[GFN1-xTB (tight binding)] W5Se2 [I4/mmm] (remark: doubtful: it relaxed to a cell whose proportions differ from the given one's by over 8%): lowest q = 0 optical phonon frequency ν_opt (minus sign if imaginary) = 55.88 cm^-1
[MACE-MPA-0 (machine-learned potential)] GeZrO3 [R3m]: lowest q = 0 optical phonon frequency ν_opt (minus sign if imaginary) = 161.3 cm^-1
[rigid-ion Morse (force field)] Sr2MnO3 [C2/c] (remark: not the ground state): lowest q = 0 optical phonon frequency ν_opt (minus sign if imaginary) = 36.36 cm^-1
[PET-OMat-S (machine-learned potential)] Sr2NiCuP2 [P-6m2]: lowest q = 0 optical phonon frequency ν_opt (minus sign if imaginary) = 92.33 cm^-1
[PBEsol] Mg2ZnS2Se [I4mm]: lowest q = 0 optical phonon frequency ν_opt (minus sign if imaginary) = -67.84 cm^-1, lowest photon energy hν with α ≥ 10 μm⁻¹ = 3.101 eV, spectral reflectance at 589 nm = 26.05 %, refractive index at 589 nm = 3.077, k (589 nm) = 0.146, refractive index at 193 nm = 2.390
[EAM (force field)] FeNi5 [C2/m]: lowest q = 0 optical phonon frequency ν_opt (minus sign if imaginary) = 118.5 cm^-1
[r2SCAN] IrCo5Al6 [Cmmm]: lowest q = 0 optical phonon frequency ν_opt (minus sign if imaginary) = 144.0 cm^-1
[r2SCAN+D3(BJ)] CS2 (carbon disulphide) [Pnma]: lowest q = 0 optical phonon frequency ν_opt (minus sign if imaginary) = 21.99 cm^-1
[PBEsol] Fe4Pt3Mn [Pmmm]: lowest q = 0 optical phonon frequency ν_opt (minus sign if imaginary) = 80.60 cm^-1
[PET-MAD-S 1.6 (machine-learned potential)] Ti5In3 [Cmmm]: lowest q = 0 optical phonon frequency ν_opt (minus sign if imaginary) = 95.57 cm^-1
[PET-MAD-S 1.6 (machine-learned potential)] Hf2MoC2N [Imm2]: lowest q = 0 optical phonon frequency ν_opt (minus sign if imaginary) = 110.4 cm^-1
[PBEsol] SnSiS2Se2, sheet: lowest q = 0 optical phonon frequency ν_opt (minus sign if imaginary) = 96.70 cm^-1
[PBEsol] Sc2MnAuC [P4/mmm] (remark: not the ground state; doubtful): lowest q = 0 optical phonon frequency ν_opt (minus sign if imaginary) = 77.04 cm^-1
[PET-OMat-S (machine-learned potential)] Pd4InSn2Sb [I4/mmm]: lowest q = 0 optical phonon frequency ν_opt (minus sign if imaginary) = -95.84 cm^-1
[PBEsol] Al2TeS [P4/mmm]: lowest q = 0 optical phonon frequency ν_opt (minus sign if imaginary) = -185.2 cm^-1
[MACE-MPA-0 (machine-learned potential)] NiNb4 [C2/m]: lowest q = 0 optical phonon frequency ν_opt (minus sign if imaginary) = 78.34 cm^-1
[PBEsol] Ni4VSi3 [Cmm2]: lowest q = 0 optical phonon frequency ν_opt (minus sign if imaginary) = 71.90 cm^-1
[PBEsol] Mn2NiGe [P4/mmm]: lowest q = 0 optical phonon frequency ν_opt (minus sign if imaginary) = 176.5 cm^-1
[MACE-MPA-0 (machine-learned potential)] BaFe2Sb4O14 [C2/c]: lowest q = 0 optical phonon frequency ν_opt (minus sign if imaginary) = 14.33 cm^-1
[MACE-MPA-0 (machine-learned potential)] Pb2Hg2SSe3 [Cm] (remark: doubtful: it relaxed to a cell whose proportions differ from the given one's by over 8%): lowest q = 0 optical phonon frequency ν_opt (minus sign if imaginary) = -30.25 cm^-1
[rev-vdW-DF2] Zr3Te2 [I4/mmm]: lowest q = 0 optical phonon frequency ν_opt (minus sign if imaginary) = 61.93 cm^-1
[PET-OMat-S (machine-learned potential)] TiVCr2N4 [Pmm2]: lowest q = 0 optical phonon frequency ν_opt (minus sign if imaginary) = -161.4 cm^-1
[PET-MAD-S 1.6 (machine-learned potential)] La2Ir3GaSi4 [P-4m2]: lowest q = 0 optical phonon frequency ν_opt (minus sign if imaginary) = -44.38 cm^-1
[PBEsol] NbRuCu [I4mm]: lowest q = 0 optical phonon frequency ν_opt (minus sign if imaginary) = 169.4 cm^-1
[PBEsol] PtAuPb2 [P-3m1]: lowest q = 0 optical phonon frequency ν_opt (minus sign if imaginary) = 69.45 cm^-1
[PBEsol] RuFe3Al4 [P4/mmm]: lowest q = 0 optical phonon frequency ν_opt (minus sign if imaginary) = 121.7 cm^-1
[MACE-MPA-0 (machine-learned potential)] Ti7Cr [I4/mmm]: lowest q = 0 optical phonon frequency ν_opt (minus sign if imaginary) = 38.00 cm^-1
[r2SCAN+D3(BJ)] CuGaSeTe [R3m]: lowest q = 0 optical phonon frequency ν_opt (minus sign if imaginary) = -46.43 cm^-1
[PBEsol] CrVZrN3 [P3m1]: lowest q = 0 optical phonon frequency ν_opt (minus sign if imaginary) = 142.1 cm^-1
[r2SCAN] NpPt2Ge2 [I4/mmm] (remark: not the ground state; doubtful: it relaxed to a cell whose proportions differ from the given one's by over 8%): lowest q = 0 optical phonon frequency ν_opt (minus sign if imaginary) = -49.35 cm^-1
[PET-OMat-S (machine-learned potential)] Ni3AgSn3 [Cm]: lowest q = 0 optical phonon frequency ν_opt (minus sign if imaginary) = 69.55 cm^-1
[SG4] Cu3AuS2 [R32]: lowest q = 0 optical phonon frequency ν_opt (minus sign if imaginary) = 37.89 cm^-1, one-third of the trace of the high-frequency dielectric tensor = 12.05, directionally averaged long-wavelength refractive index = 3.471